DFT results

At the SevenNet-l3i5 (machine-learned potential) level, TaMoN2 [P-3m1] shows a G_Hill of 78.87 GPa, a Young's modulus (Voigt–Reuss–Hill average) of 213.0 GPa, an elastic stiffness coefficient c11 of 380.0 GPa, an elastic stiffness coefficient c12 of 230.6 GPa, an elastic stiffness coefficient c13 of 111.5 GPa and an elastic stiffness coefficient c33 of 469.9 GPa.

According to PBE, a (11-20) slab of anti-CdI2-type Ti2O [P-3m1] (5.9 Å thick layer) has a WF of 3.12 eV.